Calculated properties

With G0W0@ωB97X-D3(BJ)//ωB97X-D3(BJ), we obtain for gaseous RuHCl2 (name: dichlorohydridoruthenium) (remark: not checked against measurements) a binding energy of occupied level 13 (counted from the highest, with levels of like energy grouped) of 24.7 eV and a binding energy of occupied level 14 (counted from the highest, with levels of like energy grouped) of 25.2 eV. With DFT (r2SCAN), we obtain for rhenium solute at the Σ3[11̄0](111) symmetrical tilt grain boundary in body-centered cubic tungsten (interstitial site of lowest energy, 1 impurity atom per 0.70 nm²) (remark: this method missed its lab check) a segregation energy from a substitutional site in bulk W (negative if bound) of 0.46 eV. With RPBE//rev-vdW-DF2, we obtain for the reaction Ir(acac)(CO)2* + O* → Ir(acac)(CO)* + CO2* on Ir(111) precovered with 7.4 O per nm² (1.61 nm² cell, acac: acetylacetonate) (remark: the barrier may be too low, as DFT didn't follow the whole path) an activation barrier from the separately adsorbed reactants of 1.54 eV. Calculations on Al₂O₃ (amorphous, initially bare) after 2-for-1 substitution of Br for O at 2.7 O sites per square nanometer (A = 1.11 nm² per surface cell) with r²SCAN+rVV10 (remark: a rebuilt layer, which a real surface needn't reach; one patch of a glass that a learned potential made) yield a number of broken back bonds in the cell of 1. Calculations on the aqueous conversion of [Zr(P2O7)(H2O)6] (square antiprismatic, singlet, ligand bound by 2 phosphoryl O) to [Zr(HP2O7)(OH)(H2O)3] (pentagonal bipyramidal, singlet, ligand bound by 3 phosphoryl O, protonated at phosphoryl O) (balanced by liquid water; ligand, in any protonation state: pyrophosphate) with PBE0-D3(BJ)/SMD//B3LYP-D4 with no outer waters (remark: not checked against measurements) yield a standard Gibbs energy change at 25 °C of -20.8 kJ/mol. Calculations on a defect pair of N replacing O and Li replacing Mg in magnesium oxide (charge +3, spin 1/2, about Cs symmetry, nucleus: Li with 3 O at 1.84 to 1.85 Å, 1 N at 1.86 Å and 3 Mg at 2.45 Å, part of the defect, 1.86 Å from the atom with the most spin) with hybrid DFT (HSE06) yield a net p spin on the atom (in its PAW sphere) of 0.006 electrons. With r²SCAN molecular dynamics, we obtain for the recoil ejection of Ga(OH) from the surface of GaN(0001) with 3/4 ML OH and 1/4 ML H₂O on the Ga top layer (single trajectory, recoil energy 11.01 eV, whole Ga(OH) group kicked along the outward surface normal, 3 Ga–N bonds to the surface, group's Ga atom 2.34 Å below the topmost atom, 1.05 nm² cell, 0 K) a force pulling the Ga(OH) back (at 151.3 fs) of 0.08 eV/Å and a force pulling the Ga(OH) back (at 193.3 fs) of 0.19 eV/Å. With DFT (PBEsol), we obtain for the band of the N-C stretch of CH3 bonded to N (mixed with the C-C stretch of CH3 bonded to C; rock of CH3 bonded to C; one mode per cell) at the reacting site after the step Ge-H* + Hf(NEtMe)4 → Ge-NEtMe* + HfH(NEtMe)3 on H-saturated Ge(100)-2×1 (two H per dimer, one on each Ge) (A_cell = 1.3 nm²) (remark: not checked against measurements; the product may have lower forms; rough, from few k-points) an infrared intensity (per cell, summed over both in-plane directions) of 75 km/mol. Calculations on a Sb atom (in ClSb; bonded to Cl, and to 2 O of the surface) of the adsorbed product of the step O-H* + O-SbCl2* → (O)2SbCl* + HCl (earlier: SbCl3 binds at O-H and loses Cl as HCl) on amorphous SiO₂ surface at a coverage of 4.1 OH per nm² (coverage = 0.69/nm2) with r²SCAN ΔSCF on r²SCAN+rVV10 geometries (remark: its lab check passed, but had no case like this; one small patch, and a learned potential made the glass; the surface is metastable, as it has a lower form; its calibration, in a metal, may not carry over; the product may have lower forms; less sure, as electrons probably drifted into a level that the hole pulls down) yield a core-level Sb 3d5/2 binding energy (from the vacuum level of the adsorbate-free surface, calibrated to one measured line) of 536.97 eV. Calculations on a Ru interstitial in orthorhombic lead zirconate (space group Pbam) with DFT (r2SCAN) (remark: this charge state isn't settled) yield a distance from the Ru atom to its nearest neighbour, O (charge +4) of 1.91 Å. Calculations on the gas-phase dissociation Pt(OH)(hfac)⁺ → Pt(OH) + hfac⁺ (rearranged) (hfac: hexafluoroacetylacetonato) with ωB97M-V//ωB97X-D3(BJ) (remark: not checked against measurements) yield a dissociation energy at 0 K of 4.69 eV. With DFT (r2SCAN), we obtain for a single additional Ag atom in tetragonal TiTaN₂ (space group I4₁/amd) (ordered alloy, substitutional on the N sublattice via kick-out of the host N) a Bader charge of Ag of -0.62 e, a magnetic moment of Ag of 0 μB, a relaxation volume of 27.9 Å³, a shortest Ag-N distance of 1.98 Å, a shortest Ag-Ta distance of 2.41 Å and a shortest Ag-Ti distance of 2.46 Å. With DFT (PBEsol), we obtain for tetragonal (P42/nmc) Hf0.5Zr0.5O2 with La on 12.5% of the cation sites and compensating vacancies on 3.12% of the O sites (clamped to the polar phase's (111) plane at +2% biaxial strain, in its own lowest orientation, one quasi-random Hf14Zr14La4O62 cell) (remark: the same calculation in r2SCAN+rVV10 missed its lab check; the polar phase is strongly distorted; the tetragonal cell is distorted, and is tetragonal only on average) an energy relative to the polar Pca21 film of -37.6 meV per formula unit. With RPBE, we obtain for the (31-44) twin boundary in hcp Ti (remark: the same calculation in r2SCAN missed its lab check; may depend on the cell's size) a grain boundary energy of 0.770 J/m². With DFT (r2SCAN), we obtain for a pair of substitutional titanium (replacing ruthenium) and interstitial nitrogen atoms in hexagonal ruthenium (space group P6₃/mmc) (separated by 3.36 Å, 3 host atoms adjacent to both, 6 Ru around N, 96-site supercell) a change in the relaxation volume on pairing of -0.2 Å³, a largest displacement of a host atom of 0.13 Å, a Bader charge of Ti of 1.42 e, a shortest Ti-Ru distance of 2.63 Å, a displacement of Ti off the lattice site of 0.05 Å and a Bader charge of N of -1.09 e. With HSE06 ΔSCF on r²SCAN geometries, we obtain for a defect pair of O replacing As and C replacing As in aluminum arsenide (charge 0, atom: C with 4 Al at 1.94 to 2.03 Å, part of the defect) (remark: such values missed their lab check; one k-point can split like atoms by about 0.3 eV) a core-level C 1s binding-energy shift (relative to C on As's site at charge -1) of 0.45 eV.